First-principles data

When CaB2O4 (C2/c) is calculated with PBE0, the band gap by PBE0 is 7.93 eV.

When LaHCl2 (P63/mmc) is calculated with PBE0, the band gap by PBE0 is 6.43 eV.